DFT results

| compound | system | theory | remark | result |
|---|---|---|---|---|
| InGaZnO4 (amorphous, quench rate = 3 K/ps) | Ga atom (neighbours O at 1.80, 1.81 and 1.88 Å; H at 1.61 Å; nearest metal Ga at 3.01 Å; 1.61 Å from the defect) at an O vacancy holding one H (charge +1; as H on metal; the missing O was bonded to 2 In and 1 Ga; nearest metals Ga at 1.8 Å, In at 2.0 Å, In at 2.4 Å, Zn at 3.2 Å and Zn at 3.3 Å) | r2SCAN | not checked against measurements; a learned potential made the glass; without the cell's charged background, about 0.2 eV higher per unit of positive charge; with the core hole its sign may differ | initial-state chemical shift of the Ga 1s binding energy from its mean in the defect-free film 0.64 eV; initial-state ΔBE(Ga 1s) vs. the same atom without the defect 0.67 eV |
| amorphous SiO2 surface with an OH density of 4.1 nm⁻² | reaction O-H* + Si2Cl6 → O-Si(SiCl3)Cl2* + HCl (first ligand exchange; SiCl3 = trichlorosilyl), slab model with a 1.45 nm² lateral cell | transition-state theory on ωB97M-V//r²SCAN+rVV10 | r2SCAN+rVV10 missed its lab check on barriers; one patch of a glass that a learned potential made | log10(rate/s⁻¹) per free site from the gas at 1 Torr, 100 °C -1.6; log10(rate/s⁻¹) per free site from the gas at 1 Torr, 200 °C -1.4; log10(rate/s⁻¹) per free site from the gas at 1 Torr, 300 °C -1.3; log10(rate/s⁻¹) per free site from the gas at 1 Torr, 400 °C -1.2; lg(k/s⁻¹), adsorbed state → TS, at 100 °C 0.2; lg(k/s⁻¹), adsorbed state → TS, at 200 °C 2.6 |